DFT results

At the r2SCAN level, the chlorine-fluorine pair (Cl(O)–F(O)) in corundum (alumina) (remark: a lower state of Cl_O–F_O(+3) may be missing) shows a (3+/2+) CTL above the VBM of -0.22 eV.
According to r2SCAN+rVV10 with HSE06 band edges, a selenium-site vacancy (V(Se)) in ZnCdSe2 (space group Pmn2_1, #31) (Wyckoff site 2a, x = 0, y = 0.1, z = 0.61) has a (2+/0) CTL above the VBM of 0.52 eV and a (2+/0) CTL below the CBM of 1.33 eV.
At the HSE06 level, a substitutional fluorine impurity at the oxygen site (F(O)) in BaZn2As2O8 (space group P2_1/c, #14) (on the 4e position, fractional coordinates 0.44, 0.64, 0.62) shows a (+/-) CTL above the VBM of 3.37 eV and a (+/-) CTL below the CBM of 1.83 eV.
At the HSE06 level, a substitutional nitrogen impurity at the sulfur site (N(S)) in MgPSeS2 (space group C2/m, #12) shows a (+/-) CTL above the VBM of 0.88 eV and a (+/-) CTL below the CBM of 2.56 eV.
According to HSE06, the oxygen-oxygen pair (O(i)–O(i)) in HZO (HfZrO4) (space group Pc, #7) (chemically ordered alloy) (remark: O_i–O_i(-4) may not be converged) has a (0/4-) CTL above the VBM of 2.19 eV and a (0/4-) CTL below the CBM of 3.39 eV.
At the r2SCAN+rVV10 with HSE06 band edges level, a tellurium-site vacancy (V(Te)) in Hf2TeS6 (space group C2/m, #12) shows a (2+/0) CTL above the VBM of 0.66 eV, a (2+/0) CTL below the CBM of 1.09 eV, a (0/2-) CTL above the VBM of 0.80 eV, a (0/2-) CTL below the CBM of 0.96 eV, a (2-/4-) CTL above the VBM of 1.03 eV and a (2-/4-) CTL below the CBM of 0.72 eV.
At the HSE06 level, nitrogen on the sulfur site (N(S)) in La3ONS2 (space group C2/m, #12) (Wyckoff site 4i, x = 0.21, y = 0, z = 0.16) shows a (0/-) CTL above the VBM of 0.91 eV and a (0/-) CTL below the CBM of 2.02 eV.
According to r2SCAN, the tin-zinc pair (Sn(Si)–Zn(Si)) in diamond cubic silicon has a (0/-) CTL above the VBM of 0.27 eV and a (-/2-) CTL above the VBM of 0.72 eV.
At the PBE0 level, the calcium-vacancy pair (Ca(Al)–V(N)) in wurtzite aluminum nitride (space group P6_3mc, #186) shows a (2+/+) CTL above the VBM of 1.89 eV, a (+/0) CTL above the VBM of 2.14 eV, a (0/-) CTL above the VBM of 4.99 eV and a (-/2-) CTL above the VBM of 5.61 eV.
According to r2SCAN with HSE06 band edges, a substitutional fluorine impurity at the sulfur site (F(S)) in GaHg2CuS4 (space group I-4, #82) (remark: further charges may be stable) has a (+/-) CTL above the VBM of 0.91 eV and a (+/-) CTL below the CBM of 0.07 eV.
At the HSE06 level, platinum on the zinc site (Pt(Zn)) in double perovskite PtZnLa2O6 shows a (2+/+) CTL above the VBM of 1.71 eV, a (2+/+) CTL below the CBM of 1.64 eV, a (+/0) CTL above the VBM of 2.13 eV, a (+/0) CTL below the CBM of 1.22 eV, a (0/-) CTL above the VBM of 3.06 eV and a (0/-) CTL below the CBM of 0.29 eV.
At the r2SCAN with HSE06 band edges level, interstitial oxygen (O(i)) in barium aluminum niobate (Ba2AlNbO6) (space group Fm-3m, #225) shows a (2+/+) CTL above the VBM of 0.28 eV, a (2+/+) CTL below the CBM of 4.21 eV, a (+/0) CTL above the VBM of 0.94 eV, a (+/0) CTL below the CBM of 3.55 eV, a (0/-) CTL above the VBM of 3.53 eV and a (0/-) CTL below the CBM of 0.96 eV.
According to HSE06, interstitial lithium (Li(i)) in HoLi3Sb2 (space group P-3m1, #164) (remark: 4f levels left out) has a (+/0) CTL above the VBM of 0.14 eV and a (+/0) CTL below the CBM of 0.00 eV.
At the HSE06 level, interstitial Bi in YBi(PO4)2 (space group I-4m2) (remark: further charges may be stable) shows a (0/-) CTL above the VBM of 4.00 eV, a (0/-) CTL below the CBM of 2.25 eV, a (-/2-) CTL above the VBM of 5.08 eV, a (-/2-) CTL below the CBM of 1.17 eV, a (2-/3-) CTL above the VBM of 5.08 eV and a (2-/3-) CTL below the CBM of 1.16 eV.
At the r2SCAN with HSE06 band edges level, Sb on Ge's site in BaGeOF4 (space group Pbcm) shows a (+/-) CTL above the VBM of 3.98 eV and a (+/-) CTL below the CBM of 2.30 eV.
At the DD-RSH-CAM level, a substitutional bismuth impurity at the gallium site (Bi(Ga)) in alpha-gallium nitride (remark: further charges may be stable) shows a (2+/+) CTL above the VBM of 1.85 eV, a (2+/+) CTL below the CBM of 1.78 eV, a (+/0) CTL above the VBM of 2.58 eV and a (+/0) CTL below the CBM of 1.05 eV.
At the HSE06 level, a substitutional magnesium impurity at the copper site (Mg(Cu)) in Cu4BaS3 (space group Cmcm, #63) (on the 8f position with (x, y, z) = (0, 0.5, 0.13)) (remark: The perfect crystal gains by a distortion that a defect or a carrier set off in another calculation, so it is probably unstable at 0 K, and these numbers are for the undistorted form) shows a (+/0) CTL above the VBM of 0.87 eV and a (+/0) CTL below the CBM of 0.01 eV.
At the HSE06 level, a substitutional fluorine impurity at the oxygen site (F(O)) in dehydroxylated pyrophyllite (Al2Si4O11) (space group P-1, #2) (Wyckoff site 1a, x = 0, y = 0, z = 0) shows a (+/-) CTL above the VBM of 4.90 eV and a (+/-) CTL below the CBM of 1.21 eV.
According to HSE06, selenium on the tungsten site (Se(W)) in MoWSe4 (space group Cmm2, #35) has a (0/-) CTL above the VBM of 0.66 eV, a (0/-) CTL below the CBM of 0.83 eV, a (-/2-) CTL above the VBM of 1.40 eV and a (-/2-) CTL below the CBM of 0.10 eV.
According to r2SCAN+rVV10 with HSE06 band edges, a substitutional oxygen impurity at the arsenic site (O(As)) in chalcopyrite SnMgAs2 (space group I-42d, #122) has a (+/0) CTL above the VBM of 0.26 eV, a (+/0) CTL below the CBM of 1.04 eV, a (0/-) CTL above the VBM of 0.78 eV and a (0/-) CTL below the CBM of 0.52 eV.
According to r2SCAN+rVV10 with HSE06 band edges, a bismuth-site vacancy (V(Bi)) in BiMgBa2Sb (space group Cmc2_1, #36) has a (2+/+) CTL above the VBM of 0.27 eV, a (2+/+) CTL below the CBM of 0.92 eV, a (+/0) CTL above the VBM of 0.91 eV and a (+/0) CTL below the CBM of 0.28 eV.
At the HSE06 level, interstitial strontium (Sr(i)) in Sr3TeS2 (space group Immm, #71) (remark: further charges may be stable) shows a (2+/+) CTL above the VBM of 2.48 eV, a (2+/+) CTL below the CBM of 0.16 eV, a (+/0) CTL above the VBM of 2.61 eV and a (+/0) CTL below the CBM of 0.04 eV.
At the DD-RSH-CAM level, W on Nb's site in fergusonite YNbO4 (space group C2/c) shows a (+/0) CTL above the VBM of 4.31 eV, a (+/0) CTL below the CBM of 2.08 eV, a (0/-) CTL above the VBM of 5.16 eV and a (0/-) CTL below the CBM of 1.23 eV.
According to r2SCAN with HSE06 band edges, a substitutional iron impurity at the zirconium site (Fe(Zr)) in cubic zirconium oxysulfide has a (-/2-) CTL above the VBM of 2.38 eV and a (-/2-) CTL below the CBM of 1.16 eV.